## NbIrS4 (niobium iridium sulfide) (space group Pmn21, No. 31)
r²SCAN+rVV10 results
vibrational Helmholtz free energy at 50 K: 47 meV atom⁻¹
vibrational Helmholtz free energy at 100 K: 45 meV atom⁻¹
vibrational Helmholtz free energy at 200 K: 33 meV atom⁻¹
vibrational Helmholtz free energy at 298 K: 13 meV atom⁻¹
vibrational Helmholtz free energy at 600 K: -92 meV atom⁻¹
vibrational Helmholtz free energy at 1000 K: -288 meV atom⁻¹